DFT results

compound  system  theory  remark  result
isolated slab with 6 metal-atom layers built from bulk P21/c HfO₂ in the (001) orientation  HF coverage of 1 per 26 Å² on each side  one-shot HSE06 on r2SCAN+rVV10 orbitals and geometries  this method missed its lab check; sensitive to the arrangement of H; the k-mesh can miss a band edge  ionization energy (IE) from the bulk VBM to the mean vacuum level of the two faces 8.61 eV
substrate-free ZrO₂ film with a thickness of 8 cation layers, cut parallel to the (110) plane of the polar Pca21 crystal  P ∥ c, 3 HF(ads) per face, 37 Å² cell  one-shot HSE06 on r2SCAN+rVV10 orbitals and geometries  not checked against measurements; sensitive to the arrangement of H; the k-mesh can miss a band edge  VBM depth below the mean vacuum level of the two faces 8.65 eV; electron affinity averaged over both surfaces 2.90 eV; calculated band gap (counting any surface states) 5.8 eV
isolated slab with 8 metal-atom layers built from bulk P21/c Hf₀.₅Zr₀.₅O₂ in the (1̄01) orientation  Hf and Zr alternating plane by plane, 1 surface O swapped for 2 F apiece on each side of a cell of area 35 Å²  HSE06 on r2SCAN+rVV10 geometries  not checked against measurements; the k-mesh can miss a band edge  VBM depth below the mean vacuum level of the two faces 9.48 eV; electron affinity averaged over both surfaces 3.96 eV; calculated band gap (counting any surface states) 5.5 eV